formula & system & theory & remark & result \\
\hline
non-crystalline Hf$_{2}$Si$_{2}$O$_{5}$N$_{2}$ & reaction Hf-O + H2O → Hf-OH + H-O of one molecule with one Hf-O bond, local environment of one bond selected as typical: 2.11 Å long, 4 O and 2 N on the attacked Hf, 1 Si and 2 Hf on the outgoing O, whose other bonds lie at 97° and 100° to it & r²SCAN on r²SCAN+rVV10 geometries & barely checked against measurements; a learned potential made the glass; other bonds change too; probably about 0.2 eV too low, to judge by coupled cluster on molecules; the search is unsure in glasses with a metal; the attacked bond doesn't fully break; a higher saddle may lie on the way & energy of the transition state with respect to the separated reactants (free molecule and glass) 1.37 eV \\
bare C54 TiSi$_{2}$(001) surface & reaction [C4H9O3P]H* + MoCl5 → [C4H9O3P]MoCl4* + HCl at a full inhibitor layer of butylphosphonic acid (bound by BuPO3H2 → PC4H10O3* + H*; 3.8 per nm²), in-plane cell area 1.57 nm² & rev-vdW-DF2//r²SCAN+rVV10 & not checked against measurements; from a constrained structure, not a true saddle; the constraint may raise the top; the products lie above the transition state; the slab has a lower form & saddle-point energy relative to the isolated reactants -0.26 eV \\
W(110) (clean surface) & reaction [C5H7O2]* + Mo(NtBu)2(NMe2)2 → NMe2* + [C5H7O2]Mo(NtBu)2(NMe2)* (Mo(NtBu)2(NMe2)2 = bis(tert-butylimido)bis(dimethylamido)molybdenum) at a full inhibitor layer of acetylacetone (enol) (bound by Hacac → C5H7O2* + ½ H2; 2.7 per nm²), in-plane cell area 1.48 nm² & r²SCAN+rVV10 & not checked against measurements; a higher saddle may lie on the way & saddle-point energy relative to the isolated reactants 3.06 eV; activation barrier relative to the adsorbed state 3.96 eV \\
amorphous SiO$_{2}$ with 4.1 OH per 100 Å² of surface & reaction [C4H10O2Si]H* + HfCl4 → [C4H10O2Si]HfCl3* + HCl at a full inhibitor layer of butyltrihydroxysilane (bound by Si(nBu)(OH)3 + H* → SiC4H11O2* + H2O; 2.8 per nm²), less one molecule per cell,, in-plane cell area 1.45 nm² & rev-vdW-DF2//r²SCAN+rVV10 & not checked against measurements; one patch of a glass that a learned potential made; the slab has a lower form & saddle-point energy relative to the isolated reactants -0.75 eV; activation barrier relative to the adsorbed state 0.64 eV; adsorbed-product state energy with respect to the isolated reactants -0.83 eV; reaction energy to the fully separated products, referenced to the separated reactants -0.55 eV \\